Within r2SCAN meta-GGA, the point defect Sb_Ta in NbTa2N3 (#194) (sublattice concentration 1/16) is found to have a DOS near E_F (about ±0.4 eV) of 0.271 states/eV per atom.
Within TASK, Pd14MnNb (#123) is found to have a DOS near E_F (about ±0.4 eV) of 0.855 states/eV per atom, a spin polarisation of the electronic states near the Fermi level of -6.09 % and a maximum spin magnetic moment on a single atom of 4.287 μB.
Within r2SCAN meta-GGA, a neutral In vacancy (6-fold site) in Au3In4 (C2/m) (28-atom cell) is found to have a DOS near E_F (about ±0.4 eV) of 0.380 states/eV per atom.
Within TASK, Pb3Sn2HgTe6 (Pm) (remark: doubtful: the cells may differ in a second way, such as a distortion that only some of them made, so their differences needn't come from the stated change) is found to have a DOS near E_F (about ±0.4 eV) of 0.115 states/eV per atom.
Within r2SCAN+SOC, Bi2Lu2Cs2S (#139) is found to have a DOS near E_F (about ±0.4 eV) of 0.193 states/eV per atom.
Within r2SCAN meta-GGA, Rh3Np (#166) is found to have a DOS near E_F (about ±0.4 eV) of 1.486 states/eV per atom, a spin polarisation of the electronic states near the Fermi level of 45.52 % and a maximum spin magnetic moment on a single atom of 2.782 μB.
W2VMoSe8 (#3) was studied in MS2, where its DOS near E_F (about ±0.4 eV) equals 0.369 states/eV per atom.
Within GGA-PBEsol, Al8AuPd7 (#8) is found to have a DOS near E_F (about ±0.4 eV) of 0.374 states/eV per atom.
Within WC, the point defect Zr_Hf⁰ in ZrHfCGe (#187) (calculated in a cell of 32 atoms) is found to have a DOS near E_F (about ±0.4 eV) of 0.362 states/eV per atom.
Within HSE06 hybrid DFT, the point defect V_Al⁰ in Al3Ag4 (#146) (calculated in a cell of 28 atoms) is found to have a DOS near E_F (about ±0.4 eV) of 0.237 states/eV per atom.
Within GGA-PBEsol, the point defect Ga_Al (site 3 of 3) in Al3Ni4Hf (#123) (sublattice concentration 1/12) is found to have a DOS near E_F (about ±0.4 eV) of 0.529 states/eV per atom.
The point defect Ge_Te⁰ (site 2 of 2) in La6GeBi2Te3 (#12) (calculated in a cell of 36 atoms) was studied in optPBE-vdW, where its DOS near E_F (about ±0.4 eV) equals 0.372 states/eV per atom.
Within r2SCAN meta-GGA, the point defect Pb_V in tetragonal V2MnO4 (#141) (sublattice concentration 1/8) (remark: not the ground state; doubtful: the cells may differ in a second way, such as a distortion that only some of them made, so their differences needn't come from the stated change) is found to have a DOS near E_F (about ±0.4 eV) of 0.323 states/eV per atom.
The point defect H_i⁰ in Ag2Au9Mn (#123) (calculated in a cell of 24 atoms) was studied in GGA-PBEsol (remark: not the ground state), where its DOS near E_F (about ±0.4 eV) equals 0.337 states/eV per atom, its spin polarisation of the electronic states near the Fermi level equals -19.40 %, its net magnetic moment of the simulation cell (spin only) equals 8.807 μB and its maximum spin magnetic moment on a single atom equals 4.140 μB.
Within r2SCAN meta-GGA, the point defect Sn_V (site 1 of 3) in V3Zr3HfN7 (#160) (with 16.7% tin) is found to have a DOS near E_F (about ±0.4 eV) of 0.444 states/eV per atom.
Within GGA-PBEsol, Au (#229) is found to have a DOS near E_F (about ±0.4 eV) of 0.278 states/eV per atom.
Al2CuRh (#225) was studied in HSE06 hybrid DFT, where its DOS near E_F (about ±0.4 eV) equals 0.307 states/eV per atom.
The point defect V_Mg⁰ in InLa2MgN (#123) (calculated in a cell of 30 atoms) was studied in HSE06 hybrid DFT, where its DOS near E_F (about ±0.4 eV) equals 0.392 states/eV per atom.
Co2CaB2N (#139) was studied in HSE06 hybrid DFT (remark: doubtful: the cell isn't fully relaxed), where its DOS near E_F (about ±0.4 eV) equals 0.249 states/eV per atom, its spin polarisation of the electronic states near the Fermi level equals -28.95 % and its maximum spin magnetic moment on a single atom equals 1.924 μB.
Within r2SCAN-L, Cu8Ti (#139) is found to have a DOS near E_F (about ±0.4 eV) of 0.652 states/eV per atom.
Within r2SCAN+SOC, SnNi2BaSb (#129) is found to have a DOS near E_F (about ±0.4 eV) of 0.672 states/eV per atom.
Within HSE06 hybrid DFT, the point defect Ca_Mg⁰ in YMg6Ca2 (#191) (calculated in a cell of 27 atoms) is found to have a DOS near E_F (about ±0.4 eV) of 0.677 states/eV per atom.
V3C2Si (#194) was studied in r2SCAN meta-GGA, where its DOS near E_F (about ±0.4 eV) equals 0.665 states/eV per atom.
Ta substituting for Nb in Heusler NbNi2Ga (Fm-3m) (1 in 8) was studied in TM, where its DOS near E_F (about ±0.4 eV) equals 0.646 states/eV per atom.